Simulation summary

Q: What does r2SCAN with spin–orbit coupling give for Mo3S3Br (space group R-3) (r2SCAN lattice parameters and atomic positions)?
A: The product of bulk resistivity and electron mean free path for current along a, with constant mean free path is 38.4 ×10⁻¹⁶ Ω m², the (ρ₀λ)_c, constant mean free path is 44.6 ×10⁻¹⁶ Ω m² and the ρ0λ from the directionally averaged conductivity in the constant-mean-free-path approximation is 40.2 ×10⁻¹⁶ Ω m².

Task: estimate the r2SCAN with spin–orbit coupling result for C15 Laves phase BaPd2 (space group Fd-3m) (r2SCAN lattice parameters and atomic positions).
Answer: ρ₀λ product (constant mean free path approximation) 58.1 ×10⁻¹⁶ Ω m²

Task: estimate the r2SCAN with spin–orbit coupling result for TiP-type HfP (space group P63/mmc) (r2SCAN structure).
Answer: product of bulk resistivity and electron mean free path for current along a, with constant mean free path 25.4 ×10⁻¹⁶ Ω m², (ρ₀λ)_c, constant mean free path 41.4 ×10⁻¹⁶ Ω m² and ρ0λ from the directionally averaged conductivity in the constant-mean-free-path approximation 29.2 ×10⁻¹⁶ Ω m²

Q: What does r2SCAN give for Li2AuGa (space group F-43m) (r2SCAN lattice parameters and atomic positions)?
A: The ρ₀λ product (constant mean free path approximation) is 8.97 ×10⁻¹⁶ Ω m².